{"formula": "Ca3Co4O9", "sg": "P1", "xc": "r2SCAN+U", "average Bader volume per Ca atom [Å3]": 12.2, "average Bader volume per Co atom [Å3]": 9.7, "average Bader volume per O atom [Å3]": 15.0}
{"formula": "C4H6CuO6", "sg": "No. 14", "xc": "r2SCAN+rVV10", "Curie temp. [K]": 7.1, "molecular-field ordering temperature [K]": 13, "ΘCW [K]": 13, "magnon bandwidth [meV]": 14, "spin-wave stiffness [meV Å²]": 14, "micromagnetic exchange stiffness [pJ/m]": 0.04}
{"formula": "Br5 Cs1 K2 Mn1", "sg": "No. 140", "xc": "r2SCAN+U+rVV10", "energy above the convex hull [meV atom⁻¹]": 23, "ρ [g/cm^3]": 3.67}
{"formula": "Mg4 S8 Sc3", "sg": "No. 12", "xc": "DFT (r2SCAN)", "ε2 at 0.5 eV excluding the intraband (Drude) term": 0.06, "ε2 at 0.75 eV excluding the intraband (Drude) term": 0.03, "ε2 at 1 eV excluding the intraband (Drude) term": 0.32, "ε2 at 1.25 eV excluding the intraband (Drude) term": 0.48, "ε2 at 1.5 eV excluding the intraband (Drude) term": 0.47, "ε2 at 2 eV excluding the intraband (Drude) term": 0.27}
{"formula": "Ga1 Ir1 Ni1 V1", "sg": "No. 119", "xc": "DFT (r2SCAN)", "reflectance dip wavelength [nm]": 690, "dip reflectivity R_dip [%]": 52}
{"formula": "Mn3 Si1 W2", "sg": "No. 166", "xc": "DFT (r2SCAN)", "free-carrier plasma frequency [eV]": 2.22, "Fermi velocity vF (rms) [×10⁵ m/s]": 2.04, "ρλ [×10⁻¹⁶ Ω m²]": 22.8, "lowest free-carrier plasma energy [eV]": 2.02, "ωp,max [eV]": 2.32, "electrical resistivity times electron mean free path (ρ·λ) for transport along the best axis [×10⁻¹⁶ Ω m²]": 21.0}
{"formula": "Ni6GaGe", "sg": "P4/mmm", "xc": "DFT (r2SCAN)", "CIE L*": 87, "CIE a*": -3, "CIE b*": 7, "chroma in the CIE L*a*b* colour space": 7}
{"formula": "Mg4ScS5", "sg": "I4/mmm", "xc": "DFT (r2SCAN)", "Vzz at the Sc nucleus [×10²¹ V/m²]": 1.40, "ηQ(Sc)": 0.00, "absolute value of the nuclear quadrupole coupling constant of scandium [MHz]": 7.46, "position of the highest-frequency peak in the scandium NQR spectrum [MHz]": 1.60}
{"formula": "AgBiCdF6", "sg": "P-6", "xc": "DFT (r2SCAN)", "cadmium 4d occupation number per atom": 10, "mean energy of the filled cadmium 4d states measured from the valence band edge [eV]": -6.38, "fluorine 2p occupation number per atom": 5.7, "mean energy of the filled fluorine 2p states measured from the valence band edge [eV]": -3.46}
{"formula": "HfSeS", "sg": "C2/m", "xc": "r2SCAN+rVV10", "electron effective mass [m₀]": 0.47}
{"formula": "Ba3 Bi2 O9 Sc1", "sg": "No. 164", "xc": "DFT (r2SCAN)", "elastic modulus c11 [GPa]": 234, "elastic modulus c12 [GPa]": 76.6, "elastic modulus c13 [GPa]": 81.8, "elastic modulus c33 [GPa]": 229, "elastic modulus c44 [GPa]": 84.5, "elastic modulus c14 [GPa]": -7.0}
{"formula": "Al3 Ga1 La2", "sg": "No. 69", "xc": "DFT (r2SCAN)", "PDOS(EF) of lanthanum 5d orbitals per eV per atom of La": 0.95, "PDOS(EF) of lanthanum 4f orbitals per eV per atom of La": 0.057, "PDOS(EF) of gallium 4s orbitals per eV per atom of Ga": 0.010, "PDOS(EF) of gallium 4p orbitals per eV per atom of Ga": 0.21, "PDOS(EF) of aluminum 3p orbitals per eV per atom of Al": 0.25}